Simulation summary

Q: What does optB88-vdW//rev-vdW-DF2 give for the reaction CH3CH2I* → CH2CH2I* + H* on Mo(110) precovered with 2.9 (CH3)3CN per nm² (1.75 nm² cell) (remark: the same calculation in rev-vdW-DF2 missed its lab check on clean surfaces' barriers; the barrier may be too high, as the path starts above the reactants' lowest state; the path may rise further; only an estimate, as no saddle converged; further bonds break past the saddle)?
A: The E_a from the adsorbed reactant is 0.82 eV.